{"compound": "Rb3NaPb2F9", "space_group": "P-3m1, trigonal", "method": "r2SCAN meta-GGA", "fluorine 2p occupation number per atom": 5.7, "centroid of the occupied F 2p PDOS (EF = 0) [eV]": -3.70}
{"compound": "Cu3(TeO3)2Br2", "space_group": "C2/m, monoclinic", "method": "r2SCAN+U+rVV10", "distance between the nearest tellurium and oxygen atoms [Å]": 1.84, "distance between the nearest copper and oxygen atoms [Å]": 1.90, "distance between the nearest copper and bromine atoms [Å]": 2.46}
{"compound": "K3Ta2S11", "space_group": "C2/c, monoclinic", "method": "r2SCAN+rVV10", "energy spacing of the two uppermost valence bands [eV]": 0.00}
{"compound": "Hg2TaF6", "space_group": "Cmmm", "method": "r2SCAN+rVV10", "⟨V_Bader⟩(Hg) [Å^3]": 25.8, "⟨V_Bader⟩(Ta) [Å^3]": 8.6, "⟨V_Bader⟩(F) [Å^3]": 14.6}
{"compound": "ZnPt2AuO6", "space_group": "Cmmm, orthorhombic", "method": "r2SCAN meta-GGA", "Im ε_inter at ħω = 0.5 eV": 4.7, "Im ε_inter at ħω = 0.75 eV": 1.5, "Im ε_inter at ħω = 1 eV": 0.64, "Im ε_inter at ħω = 1.25 eV": 0.65, "Im ε_inter at ħω = 1.5 eV": 0.70, "Im ε_inter at ħω = 2 eV": 0.49}
{"compound": "C16H15N3O", "space_group": "P-1, triclinic", "method": "r2SCAN+rVV10", "nitrogen 2p occupation number per atom": 3.7, "occupied N 2p band centre relative to the VBM [eV]": -6.13}
{"compound": "Cu7Ga", "space_group": "Fm-3m, cubic", "method": "r2SCAN meta-GGA", "⟨V_Bader⟩(Cu) [Å^3]": 11.7, "⟨V_Bader⟩(Ga) [Å^3]": 12.4}
{"compound": "LiYPtSn", "space_group": "F-43m", "method": "r2SCAN meta-GGA", "elastic tensor component C11 [GPa]": 152, "elastic tensor component C12 [GPa]": 77.2, "elastic tensor component C44 [GPa]": 71.5}
{"compound": "Ba2NdAlO5", "space_group": "P2_1, monoclinic", "method": "r2SCAN meta-GGA", "me* [m_e]": 0.57}
{"compound": "V5W4Rh", "space_group": "P4/mmm, tetragonal", "method": "r2SCAN meta-GGA", "cell volume per atom [A^3/atom]": 14.3}
{"compound": "Sb6O13", "space_group": "P2_1/m, monoclinic", "method": "r2SCAN with spin–orbit coupling", "energy separation of the spin-split valence bands [meV]": 0.00, "valence-band spin-splitting coefficient α [eV Å]": 0.00, "spin splitting of the conduction band [meV]": 0.00, "spin-splitting parameter α of the conduction band [eV Å]": 0.00}
{"compound": "ScTa6C3S6", "space_group": "C2/m, monoclinic", "method": "r2SCAN meta-GGA", "reflectance at 450 nm [%]": 31, "reflectance at 550 nm [%]": 33, "reflectance at 633 nm [%]": 36, "reflectance at 650 nm [%]": 38}